{"formula": "PtCu3", "sg": "P2/m", "case": "(100) surface, 8.4 Å film", "xc": "LDA", "work function Φ [eV]": 5.25}
{"formula": "TaWS4", "sg": "No. 51", "case": "free-standing 2D crystal, layer number N = 1", "xc": "r2SCAN+SOC", "work function Φ [eV]": 5.96}
{"formula": "Hf4AgCu", "sg": "C2/m", "case": "(100) surface, 11.3 Å film", "xc": "LDA", "work function Φ [eV]": 3.58}
{"formula": "TiGeSi(001) slab", "sg": "No. 15", "case": "film 4.3 angstroms in thickness", "xc": "r2SCAN", "work function Φ [eV]": 3.82}
{"formula": "MnCoPd2(110) slab", "sg": "No. 47", "case": "film 6.7 angstroms in thickness", "xc": "revPBE", "work function Φ [eV]": 4.48}
{"formula": "TlGaSeTe", "sg": "No. 160", "case": "free-standing 2D crystal, 2-layer", "xc": "PBEsol", "remark": "doubtful", "work function Φ [eV]": 4.61}
{"formula": "Zr2N2ClBr", "case": "Bi substituting for Zr (site 1 of 2) in a sheet, 1 in 8", "xc": "PBE", "remark": "doubtful", "work function Φ [eV]": 6.51}
{"formula": "YLiSi(10-10) slab", "sg": "No. 189", "case": "film 12.0 angstroms in thickness", "xc": "optB88-vdW", "work function Φ [eV]": 3.06}